{"formula": "SiC", "sg": "Pmm2", "xc": "rev-vdW-DF2", "length of lattice vector a [angstrom]": 2.935, "b lattice parameter [angstrom]": 6.537, "unit-cell parameter c [angstrom]": 5.662, "volumetric mass density [g/cc]": 2.451, "average nearest-neighbor distance ⟨d_NN⟩ [angstrom]": 1.725, "shortest Si–X distance (X any atom) [angstrom]": 1.769, "observed": "SiC (α (hexagonal), P63mc): density 3.21 g/cm³"}
{"formula": "Ga5As4Sb", "sg": "Imm2", "case": "under biaxial strain of +0.5% in the (010) plane", "xc": "CHGNet 0.3.0 (machine-learned potential)", "V/N [Å^3/atom]": 25.0}
{"formula": "HgF", "sg": "I4/mmm", "xc": "rev-vdW-DF2", "formation energy from the elements [eV/atom]": -1.23, "observed": "formation enthalpy -485 kJ/mol for Hg2F2 (298 K)"}
{"formula": "Ti2Nb3CN4", "sg": "Immm", "xc": "optB88-vdW", "mean density of states in a window of roughly ±0.2 eV centred on E_F [states/eV per atom]": 0.425}
{"formula": "GeSb2Se2Te2", "sg": "Imm2", "xc": "DFT (PBEsol)", "length of lattice vector a [angstrom]": 5.802, "b lattice parameter [angstrom]": 5.872, "unit-cell parameter c [angstrom]": 11.66, "volumetric mass density [g/cc]": 6.099, "average nearest-neighbor distance ⟨d_NN⟩ [angstrom]": 2.716}
{"formula": "Pb2ZrSnO6", "sg": "P4mm", "xc": "MACE-MPA-0 (machine-learned potential)", "formation energy from the elements [eV/atom]": -2.06}
{"formula": "LaScAl2O6", "sg": "P4/mmm", "case": "at 5 gigapascals", "xc": "DFT (PBE)", "electron band mass [m_0]": 0.79}
{"formula": "WMoP2Br2", "sg": "P-6m2", "xc": "WC", "remark": "doubtful: it includes the strain energy of another functional's geometry", "formation energy from the elements [eV/atom]": -0.03}
{"formula": "RbCuMnS2", "sg": "I-4m2", "case": "+1% biaxial strain in the (100) plane", "xc": "vdW-DF-cx", "m_h* (harmonic average over directions) [m_0]": 1.150, "maximum spin magnetic moment on a single atom [μB]": 3.744}
{"formula": "Hf2Sn2S7Se", "sg": "Cm", "case": "+2% biaxial strain in the (001) plane", "xc": "HSE06@PBE", "calculated lowest direct band-gap energy E_dir [eV]": 0.950}
{"formula": "anti-Ruddlesden-Popper Sr4Sb2O", "sg": "I4/mmm", "xc": "DFT (PBEsol)", "second-order elastic constant C13 [GPa]": 23.95, "second-order elastic constant C33 [GPa]": 79.58, "second-order elastic constant C44 [GPa]": 24.86, "Poisson's ratio (Voigt–Reuss–Hill average)": 0.230, "polycrystalline longitudinal sound velocity [km/s]": 4.183, "transverse sound velocity v_t of the polycrystalline aggregate [km/s]": 2.476}
{"formula": "Ge3Si", "sg": "P-3m1", "xc": "hybrid DFT (HSE06)", "calculated energy band gap [eV]": 0.72}